r2SCAN predicts that Ni7Sn (P-6m2) has a ΔH_f of 0.0 eV per atom.
r2SCAN+U gives Ba3Fe2NpO9 (P-3m1) a ΔH_f of -2.8 eV per atom.
r2SCAN predicts that VGaAl2 (I-4m2) has a ΔH_f of -0.3 eV per atom.
r2SCAN gives BaPdPt2Si2 (P-3m1) a ΔH_f of -0.9 eV per atom.
r2SCAN gives La3Au4Zn4 (Immm) a ΔH_f of -0.7 eV per atom.
r2SCAN gives PdSnP (P21/c) a ΔH_f of -0.3 eV per atom.
r2SCAN predicts that Na2PSeS2 (C2/m) has a ΔH_f of -1.0 eV per atom.
r2SCAN gives Fe3PdPt12 (P4/mmm) a ΔH_f of -0.2 eV per atom.
r2SCAN+rVV10 gives Cs3Ba2NpS6 (C2/m) a ΔH_f of -1.9 eV per atom.
r2SCAN predicts that Ca2Sc2CBi2 (I4/mmm) has a ΔH_f of -1.0 eV per atom.
r2SCAN gives Ce3Ru4Al12 (P63/mmc) a ΔH_f of -0.7 eV per atom.
r2SCAN gives Ni3Rh4Ir2 (C2/m) a ΔH_f of 0.0 eV per atom.
r2SCAN+rVV10 predicts that Na3CeBi3Se8 (R-3m) has a ΔH_f of -1.0 eV per atom.
r2SCAN+rVV10 gives C10H22N2O (C2/c) a ΔH_f of -0.2 eV per atom.
r2SCAN+U gives Na4Co3PaO8 (C2/m) a ΔH_f of -2.0 eV per atom.
r2SCAN gives MgIn4Sn4 (I4/mmm) a ΔH_f of 0.1 eV per atom.